PET-OMat-S (machine-learned potential) predicts that PtAgIr6 (space group No. 123) has an energy of formation of 0.27 eV/atom.

OFR2 predicts that Pd5Al (space group No. 59) has an energy of formation of -0.43 eV/atom.

r2SCAN meta-GGA predicts that LaLuAsBi (space group No. 160) has an energy of formation of -1.41 eV/atom.

DFT-LDA predicts that ZrIr2Co (space group No. 123) (remark: doubtful: it includes the strain energy of another functional's geometry) has an energy of formation of -0.56 eV/atom.

r2SCAN+SOC predicts that Mo4Ag (space group No. 87) has an energy of formation of 0.39 eV/atom.

DFT (PBEsol) predicts that CsCdCO3H (space group No. 187) has an energy of formation of -1.14 eV/atom.

PET-OMAD-S (machine-learned potential) gives Sn7Ge2Si5 (space group No. 160) an energy of formation of 0.12 eV/atom.

TPSS gives CaLu2O4 (space group No. 227) (remark: doubtful: it includes the strain energy of another functional's geometry) an energy of formation of -3.48 eV/atom.

PET-OMat-S (machine-learned potential) predicts that Y2Nb2CSi2 (space group No. 12) has an energy of formation of -0.63 eV/atom.

revTPSS gives AgYS2O8 (space group No. 12) (remark: doubtful: it includes the strain energy of another functional's geometry) an energy of formation of -1.70 eV/atom.

r2SCAN meta-GGA predicts that Cu2CdSnSe3Te (space group Aem2) has an energy of formation of -0.40 eV/atom.

MS1 predicts that Al2BiSbO8 (space group No. 71) has an energy of formation of -1.97 eV/atom.